Simulation summary

We ran HSE06 on gold on the indium site in ZB indium monoarsenide (uncharged, 2 unpaired e⁻) (remark: from a small supercell, whose images affect the defect strongly) and found that its on-site spring constant k_min of gold in the most compliant direction is 4.2 eV/Å², its middle eigenvalue of the on-site force-constant matrix of Au is 4.2 eV/Å² and its on-site force constant of Au along the stiffest direction is 6.2 eV/Å².